{"formula": "a-Sb₁₅Te₈₅ (at.%)", "xc": "r2SCAN+rVV10", "remark": "a learned potential made the glass", "modulus of elasticity [GPa]": 19.770, "ΔE_f [eV/atom]": 0.081}
{"formula": "a-O-In-Ga-Zn (14.3 at.% In, 14.3 at.% Ga and 14.3 at.% Zn, balance O)", "case": "Cu_i center, site average", "xc": "DFT-HSE06", "remark": "this method missed its lab check; a learned potential made the glass", "vertical CTL (+3 → +2) vs. VBM [eV]": 1.52, "vertical transition level (+3 → +2), depth below the conduction band minimum [eV]": 1.17, "vertical CTL (+1 → +2) vs. VBM [eV]": 0.49, "vertical transition level (+1 → +2), depth below the conduction band minimum [eV]": 2.20}
{"formula": "a-(La₂O₃)₀.₅₂(Nb₂O₅)₀.₄₈", "xc": "r2SCAN+rVV10", "remark": "a learned potential made the glass; this method failed its lab check; its conductivities tend to be low", "Allen–Feldman κ at 100 K [W/mK]": 0.378, "Allen–Feldman κ at 150 K [W/mK]": 0.501, "Allen–Feldman κ at 200 K [W/mK]": 0.589, "Allen–Feldman κ at 250 K [W/mK]": 0.652, "Allen–Feldman κ at 400 K [W/mK]": 0.752, "Allen–Feldman κ at 500 K [W/mK]": 0.784}
{"formula": "a-(SiO₂)₀.₇₅₈(Bi₂O₃)₀.₂₄₂", "xc": "r2SCAN+rVV10", "remark": "a learned potential made the glass; this method failed its lab check; its conductivities tend to be low", "Allen–Feldman κ at 600 K [W/mK]": 0.574}
{"formula": "a-Hf24.3Zr13.1O38.2N24.4", "xc": "r2SCAN+rVV10", "remark": "a learned potential made the glass; this method failed its lab check; its conductivities tend to be low", "Allen–Feldman κ at 600 K [W/mK]": 0.994}
{"formula": "a-Al₀.₇₁Si₀.₂₂Hf₀.₀₇O₀.₈₄N₀.₅₄", "xc": "r2SCAN+rVV10", "remark": "a learned potential made the glass", "mass density (ρ) [g/cm3]": 3.691, "modulus of elasticity [GPa]": 173.188, "cation coordination number (mean)": 4.396, "mean bond length [Å]": 1.836, "ΔE_f [eV/atom]": -2.395}
{"formula": "amorphous In87W13 oxide", "xc": "r2SCAN+rVV10", "remark": "a learned potential made the glass; this method failed its lab check; its conductivities tend to be low", "Allen–Feldman κ at 100 K [W/mK]": 0.425, "Allen–Feldman κ at 150 K [W/mK]": 0.554, "Allen–Feldman κ at 200 K [W/mK]": 0.643, "Allen–Feldman κ at 250 K [W/mK]": 0.703, "Allen–Feldman κ at 400 K [W/mK]": 0.796, "Allen–Feldman κ at 500 K [W/mK]": 0.823}
{"formula": "a-(SiO₂)₀.₆₈₂(Al₂O₃)₀.₁₃₆(ZnO)₀.₁₈₂", "xc": "DFT-r2SCAN", "remark": "a learned potential made the glass", "dielectric constant κ (static)": 5.863}
{"formula": "amorphous ZrO2", "case": "Fe on Zr's site, mean over sites", "xc": "DFT-HSE06", "remark": "this method missed its lab check; a learned potential made the glass; only 2 of 6 sites gave a value", "vertical CTL (0 → +1) vs. VBM [eV]": -0.15, "vertical transition level (0 → +1), depth below the conduction band minimum [eV]": 5.21}
{"formula": "amorphous B45Al32P23 oxide", "xc": "r2SCAN+rVV10", "remark": "a learned potential made the glass", "harmonic lattice specific heat C_V at 500 K [J/g·K]": 1.06, "harmonic lattice specific heat C_V at 600 K [J/g·K]": 1.14}
{"formula": "a-(In₂O₃)₀.₆(SiO₂)₀.₃₀₄(SnO₂)₀.₀₉₆", "xc": "r2SCAN+rVV10", "remark": "a learned potential made the glass; this method failed its lab check; its conductivities tend to be low", "Allen–Feldman κ at 600 K [W/mK]": 0.803}
{"formula": "a-O₆₆.₆₇Si₃₃.₃₃", "case": "Zn_Si center, site average, E_F = 0 at the VBM, chemical potentials from hcp Zn and elemental Si", "xc": "DFT-r2SCAN", "remark": "the same calculation in HSE06 failed its lab check; a learned potential made the glass", "defect formation enthalpy in charge state 0 [eV]": 8.30, "defect formation enthalpy in charge state -1 [eV]": 10.36, "defect formation enthalpy in charge state -2 [eV]": 13.55}
{"formula": "a-Hf₀.₇₉Y₀.₂₁O₁.₆₈N₀.₁₅", "xc": "r2SCAN+rVV10", "remark": "a learned potential made the glass", "harmonic lattice specific heat C_V at 100 K [J/g·K]": 0.124, "harmonic lattice specific heat C_V at 150 K [J/g·K]": 0.183, "harmonic lattice specific heat C_V at 200 K [J/g·K]": 0.229, "harmonic lattice specific heat C_V at 250 K [J/g·K]": 0.262, "harmonic lattice specific heat C_V at room temperature [J/g·K]": 0.287, "harmonic lattice specific heat C_V at 400 K [J/g·K]": 0.318}
{"formula": "a-SiO₂–Al₂O₃–B₂O₃ (86.4 mol% SiO₂, 10.2 mol% Al₂O₃, 3.4 mol% B₂O₃)", "xc": "r2SCAN with HSE06's shift", "remark": "a learned potential made the glass", "calculated Tauc bandgap E_g [eV]": 6.924, "refractive index (633 nm)": 1.486}
{"formula": "a-B₇₅H₂₅ (ρ = 1.286 g/cm³)", "xc": "r2SCAN+rVV10", "remark": "a learned potential made the glass", "harmonic lattice specific heat C_V at 500 K [J/g·K]": 2.00, "harmonic lattice specific heat C_V at 600 K [J/g·K]": 2.20}
{"formula": "a-(ZnO)₀.₆₆₇(Ga₂O₃)₀.₁₁₁(WO₃)₀.₂₂₂", "xc": "r2SCAN+rVV10", "remark": "a learned potential made the glass; this method failed its lab check; its conductivities tend to be low", "κ at room temperature in the Allen-Feldman model [W/mK]": 0.666, "α(300 K) [mm²/s]": 0.265}
{"formula": "amorphous As31Ge26Ga12Se31", "xc": "r2SCAN+rVV10", "remark": "a learned potential made the glass", "harmonic lattice specific heat C_V at 100 K [J/g·K]": 0.221, "harmonic lattice specific heat C_V at 150 K [J/g·K]": 0.270, "harmonic lattice specific heat C_V at 200 K [J/g·K]": 0.294, "harmonic lattice specific heat C_V at 250 K [J/g·K]": 0.307, "harmonic lattice specific heat C_V at room temperature [J/g·K]": 0.314, "harmonic lattice specific heat C_V at 400 K [J/g·K]": 0.322}
{"formula": "a-Al₂O₃–HfO₂–SiO₂ (61.3 mol% Al₂O₃, 19.4 mol% HfO₂, 19.4 mol% SiO₂)", "xc": "r2SCAN+rVV10", "remark": "a learned potential made the glass", "harmonic lattice specific heat C_V at 100 K [J/g·K]": 0.180, "harmonic lattice specific heat C_V at 150 K [J/g·K]": 0.311, "harmonic lattice specific heat C_V at 200 K [J/g·K]": 0.426, "harmonic lattice specific heat C_V at 250 K [J/g·K]": 0.521, "harmonic lattice specific heat C_V at room temperature [J/g·K]": 0.596, "harmonic lattice specific heat C_V at 400 K [J/g·K]": 0.701}
{"formula": "amorphous Si94Y6 oxide", "xc": "DFT-HSE06", "remark": "a learned potential made the glass", "calculated E_gap (incl. tail states) [eV]": 6.270}
{"formula": "amorphous Fe56B24Ta20", "xc": "DFT-r2SCAN", "remark": "a learned potential made the glass", "harmonic lattice specific heat C_V at 500 K [J/g·K]": 0.334, "harmonic lattice specific heat C_V at 600 K [J/g·K]": 0.341}
{"formula": "a-Si₀.₅₄Mg₀.₄₆O₀.₈N₀.₄₉", "xc": "r2SCAN+rVV10", "remark": "a learned potential made the glass", "mean Born charge of Mg [e]": 2.05, "mean Born charge of N [e]": -2.21, "mean Born charge of O [e]": -1.88, "mean Born charge of Si [e]": 3.06}
{"formula": "a-Si₀.₆₈Ca₀.₃₂O₀.₅₅N₀.₇₆", "xc": "r2SCAN+rVV10", "remark": "a learned potential made the glass; this method failed its lab check; its conductivities tend to be low", "Allen–Feldman κ at 600 K [W/mK]": 1.20}
{"formula": "amorphous Hf2Si2O5N2", "case": "interstitial O, mean over sites, Fermi level at the valence band's top, against O2 molecules", "xc": "DFT-HSE06", "remark": "this method failed its lab check in oxides; a learned potential made the glass", "defect formation enthalpy in charge state +1 [eV]": -1.64, "defect formation enthalpy in charge state 0 [eV]": -0.82, "defect formation enthalpy in charge state -1 [eV]": 1.18, "defect formation enthalpy in charge state -2 [eV]": 2.46}
{"formula": "a-SiO₂–Al₂O₃ (93 mol% SiO₂, 7 mol% Al₂O₃)", "xc": "r2SCAN+rVV10", "remark": "a learned potential made the glass", "mass density (ρ) [g/cm3]": 2.290, "modulus of elasticity [GPa]": 73.540, "cation coordination number (mean)": 4.020, "mean bond length [Å]": 1.635, "ΔE_f [eV/atom]": -2.977}